With DD-PBE0 on HSE06 geometries, we obtain for Cu in an interstitial position (Cuᵢ) in low quartz (SiO₂) (charge +2, spin 1/2, about C1 symmetry, nucleus: O with 2 Si at 1.65 to 1.67 Å and 1 Cu at 2.23 Å, 2.23 Å from the atom with the most spin) (remark: the sign means little, as η is near 1) a nuclear quadrupole coupling constant of ¹⁷O of 4.61 MHz.
Calculations on the vacancy-vacancy pair (Vac(O)–Vac(O)) in α-Al₂O₃ (charge +1, spin 1/2, about Ci symmetry, nucleus: O with 4 Al at 1.85 to 2.00 Å, 1.95 Å from the atom with the most spin, mean of 2 alike) with r2SCAN on HSE06 geometries yield a nuclear quadrupole coupling constant of ¹⁷O of 2.77 MHz and an integrated spin magnetization in the atom's Voronoi volume of 0.025 electrons.
With r2SCAN on HSE06 geometries, we obtain for Co incorporated on the Hf sublattice (Co(Hf)) in m-HfO₂ (charge 0, spin 5/2, about C1 symmetry, nucleus: O with 3 Hf at 2.13 to 2.25 Å and 1 Co at 2.14 Å, 2.14 Å from the atom with the most spin) (remark: a lower, rearranged state exists) a nuclear quadrupole coupling constant of ¹⁷O of -1.46 MHz and an integrated spin magnetization in the atom's Voronoi volume of 0.093 electrons.
Calculations on Sb on Zr's site in monoclinic ZrO2 (P21/c) (charge 0, spin 1/2, about C1 symmetry, nucleus: O with 3 Zr at 2.15 to 2.27 Å and 1 Sb at 2.28 Å, 2.28 Å from the atom with the most spin) with r2SCAN on HSE06 geometries (remark: this charge is never the stable one) yield a nuclear quadrupole coupling constant of ¹⁷O of -2.56 MHz and an integrated spin magnetization in the atom's Voronoi volume of 0.062 electrons.
With r2SCAN on HSE06 geometries, we obtain for Fe on Hf's site in HfZrO4 (Pc) (polar orthorhombic phase, Hf and Zr in alternate (001) planes, charge -1, spin 5/2, about C1 symmetry, nucleus: O with 1 Fe at 2.10 Å, 2 Zr at 2.13 to 2.29 Å and 1 Hf at 2.23 Å, 2.1 Å from the atom with the most spin) a nuclear quadrupole coupling constant of ¹⁷O of 1.13 MHz and an integrated spin magnetization in the atom's Voronoi volume of 0.092 electrons.
With r2SCAN on HSE06 geometries, we obtain for Cu incorporated on the Ti sublattice (Cu(Ti)) in tetragonal SrTiO₃ (charge -2, spin 1/2, about C1 symmetry, nucleus: O with 1 Ti at 1.80 Å, 1 Cu at 2.07 Å and 4 Sr at 2.60 to 2.87 Å, 2.07 Å from the atom with the most spin) (remark: some of the distortion may be the host's own) a nuclear quadrupole coupling constant of ¹⁷O of -0.90 MHz and an integrated spin magnetization in the atom's Voronoi volume of 0.030 electrons.
Calculations on Pt incorporated on the Zn sublattice (Pt(Zn)) in wurtzite ZnO (P6₃mc, no. 186) (charge +2, spin 1, about C3v symmetry, nucleus: O with 4 Zn at 1.94 to 1.98 Å, 4.97 Å from the atom with the most spin, mean of 6 alike) with r2SCAN on HSE06 geometries (remark: the ground state is unsure) yield a nuclear quadrupole coupling constant of ¹⁷O of -0.39 MHz and an integrated spin magnetization in the atom's Voronoi volume of 0.012 electrons.
With DD-PBE0 on HSE06 geometries, we obtain for the Al-O pair (Al(Ga)–Oᵢ) in monoclinic indium gallium zinc oxide (InGaZnO₄) (P2/m, no. 10) (Ga and Zn ordered in rows, charge +1, spin 1/2, about Cs symmetry, nucleus: O with 1 O at 1.31 Å, 1 Al at 1.95 Å and 1 In at 2.36 Å, part of the defect and with the most spin) (remark: the sign means little, as η is near 1) a nuclear quadrupole coupling constant of ¹⁷O of -13.1 MHz.
Calculations on Fe incorporated on the Ga sublattice (Fe(Ga)) in β-Ga₂O₃ (C2/m, no. 12) (charge 0, spin 5/2, on the Ga site with 6 O at a mean 2.00 Å, about Cs symmetry, nucleus: O with 2 Ga at 1.83 to 1.95 Å and 1 Fe at 1.96 Å, 1.96 Å from the atom with the most spin, mean of 2 alike) with r2SCAN on HSE06 geometries yield a nuclear quadrupole coupling constant of ¹⁷O of 4.12 MHz and an integrated spin magnetization in the atom's Voronoi volume of 0.155 electrons.
With HSE06, we obtain for a Si vacancy defect (Vac(Si)) in tetragonal HfSiO₄ (I4₁/amd, no. 141) (charge 0, spin 1, about C1 symmetry, nucleus: O with 1 Si at 1.63 Å and 2 Hf at 2.15 to 2.23 Å, 3.28 Å from the atom with the most spin) (remark: a lower, rearranged state exists; the state is in doubt; the sign means little, as η is near 1) a nuclear quadrupole coupling constant of ¹⁷O of -2.61 MHz and a nuclear quadrupole coupling asymmetry η of 0.93.
Calculations on an O interstitial (Oᵢ) in rock-salt MgO (charge +1, spin 1/2, about C2h symmetry, nucleus: O with 1 O at 1.32 Å and 3 Mg at 1.95 to 2.12 Å, part of the defect and with the most spin, mean of 2 alike) with PBEsol on HSE06 geometries (remark: the sign means little, as η is near 1) yield a nuclear quadrupole coupling constant of ¹⁷O of 12.8 MHz.
With r2SCAN on HSE06 geometries, we obtain for the Al-vacancy pair (Al(Si)–Vac(O)) in sinoite (Si₂N₂O) (charge 0, spin 1/2, about C1 symmetry, nucleus: O with 2 Si at 1.62 to 1.63 Å, 3.72 Å from the atom with the most spin, mean of 2 alike) (remark: this charge is never the stable one) a nuclear quadrupole coupling constant of ¹⁷O of -5.16 MHz and an integrated spin magnetization in the atom's Voronoi volume of 0.003 electrons.
With r2SCAN on HSE06 geometries, we obtain for Cu incorporated on the Ti sublattice (Cu(Ti)) in rutile TiO₂ (P4₂/mnm, no. 136) (charge +2, spin 5/2, about C1 symmetry, nucleus: O with 2 Ti at 1.90 Å and 1 Cu at 1.95 Å, 1.95 Å from the atom with the most spin) (remark: a lower, rearranged state exists) a nuclear quadrupole coupling constant of ¹⁷O of -3.51 MHz and an integrated spin magnetization in the atom's Voronoi volume of 0.143 electrons.
Calculations on Fe incorporated on the In sublattice (Fe(In)) in bixbyite In₂O₃ (charge 0, spin 5/2, on the In site with 6 O at a mean 2.19 Å, about C2 symmetry, nucleus: O with 1 Fe at 2.02 Å and 3 In at 2.21 to 2.24 Å, 2.02 Å from the atom with the most spin, mean of 2 alike) with r2SCAN on HSE06 geometries yield a nuclear quadrupole coupling constant of ¹⁷O of 1.63 MHz and an integrated spin magnetization in the atom's Voronoi volume of 0.134 electrons.
Calculations on N on O's site in rutile SnO2 (P42/mnm) (charge +2, spin 1/2, about C1 symmetry, nucleus: O with 1 N at 1.40 Å and 3 Sn at 2.20 to 2.44 Å, 1.4 Å from the atom with the most spin) with r2SCAN on HSE06 geometries (remark: this charge is never the stable one) yield a nuclear quadrupole coupling constant of ¹⁷O of -13.0 MHz and an integrated spin magnetization in the atom's Voronoi volume of 0.103 electrons.
With r2SCAN on HSE06 geometries, we obtain for N incorporated on the O sublattice (N(O)) in α-quartz GeO₂ (charge +1, spin 1, about C1 symmetry, nucleus: O with 2 Ge at 1.75 Å, 3.05 Å from the atom with the most spin) (remark: a lower, rearranged state exists) a nuclear quadrupole coupling constant of ¹⁷O of -7.07 MHz and an integrated spin magnetization in the atom's Voronoi volume of 0.017 electrons.